DFT results

| crystal | case | functional | remark | result |
|---|---|---|---|---|
| CH3CHOH* dissociation to CH3COH* + H* at the (111) surface of rhodium | - | rev-vdW-DF2 | not checked against measurements | reaction energy (each species adsorbed separately) -0.32 eV |
| clean (0001) facet of Ru | reaction [C6H15O3Si]* + Ru(tmm)(CO)3 → [C6H15O3Si]Ru(tmm)(CO)2* + CO (Ru(tmm)(CO)3 = tricarbonyl(trimethylenemethane)ruthenium) at a full inhibitor layer of trimethoxy(propyl)silane (bound by Si(nPr)(OMe)3 → SiC6H15O3* + ½ H2; 1.9 per nm²), cell footprint 1.57 nm² | r2SCAN+rVV10 | not checked against measurements | reaction energy (from the separated reactants to the adsorbed products) 0.98 eV |
| the reaction Mo(C6H6)(CO)3* → Mo(cyclo[CCHCHCHCHCH])(CO)3* + H* on Mo(110) precovered with 11.4 O per nm² | 1.75 nm² cell | optB88-vdW//rev-vdW-DF2 | this method puts whole depositions too far uphill; the layer rearranges into a higher form than its reference, and a lower one may exist; the layer has a lower arrangement that the search missed | reaction energy (each species adsorbed separately) 0.41 eV |
| reaction Ir(cyclo[CCH2CH2CHCHCH2CH2CH])(MeCp)* → Ir(MeCp)* + cyclo[CCH2CH2CHCHCH2CH2CH]* on Ir(111) | - | rev-vdW-DF2 | this method puts whole depositions too far uphill | reaction energy (each species adsorbed separately) 0.08 eV |
| non-crystalline Si3N4 with 4.3 surface NH2 and 4.3 surface NH per square nanometer | reaction [C4H11O3Si]* + Mo(CO)6 → [C4H11O3Si]Mo(CO)5* + CO at a full inhibitor layer of butyltrihydroxysilane (bound by Si(nBu)(OH)3 + NH2* → SiC4H11O3* + NH3; 3.4 per nm²), cell footprint 1.16 nm² | optB88-vdW//r2SCAN+rVV10 | not checked against measurements; its edge-sharing tetrahedra may be unusually reactive; one patch of a glass that a learned potential made; the separated products may be too high; the slab has a lower form | reaction energy (from the separated reactants to the separated products) 1.10 eV |
| a-SiO2 (4.1 OH/nm²) | reaction [C2H2N3]* + Mo(CO)6 → [C2H2N3]Mo(CO)5* + CO at a full inhibitor layer of 1,2,4-triazole (bound by triazole + OH* → C2H2N3* + H2O; 3.4 per nm²), less one molecule per cell,, cell footprint 1.45 nm² | rev-vdW-DF2//r2SCAN+rVV10 | not checked against measurements; one patch of a glass that a learned potential made; the slab has a lower form | reaction energy (from the separated reactants to the adsorbed products) 0.02 eV; reaction energy (from the separated reactants to the separated products) 0.31 eV |
| elementary step TiF2* + H* → TiF* + HF* on C49-phase TiSi2(021) with Si termination (axis order a < c < b) | - | optB88-vdW//rev-vdW-DF2 | this method puts whole depositions too far uphill; the surface itself rearranges | reaction energy (each species adsorbed separately) 1.59 eV |
| elementary step W(CH3)* + * → W* + CH3* on W(110) | - | optB88-vdW//rev-vdW-DF2 | this method puts whole depositions too far uphill | reaction energy (each species adsorbed separately) -0.25 eV |